DFT results

[MS2] Fe2Pt7 (P-31m, No. 162), +1.5% uniaxial strain along [0001]: net magnetization = 1.0 μB/atom
[r2SCAN] KFeO6Br (P312, No. 149), at 5 GPa: net magnetization = 0.2 μB/atom
[PBEsol+SOC] U3O8 (uranium(V,VI) oxide) (P-62m, No. 189): net magnetization = 0.1 μB/atom
[LDA] VPd5As (P4/mmm): net magnetization = 0.2 μB/atom
[rVV10] Co5CuAl4 (P4/mmm), at 2.5 GPa: net magnetization = 0.1 μB/atom
[PBEsol] Zr6IrCo (I4/mmm): net magnetization = 0.1 μB/atom
[WC] Ca3Fe2O5Br2 (I4/mmm, No. 139): net magnetization = 0.7 μB/atom
[HSE03] CrMoN2 (P4/mmm, No. 123), at 9 GPa (remark: doubtful: the run may have ended in a false, metastable or unconverged electronic or spin state): net magnetization = 0.3 μB/atom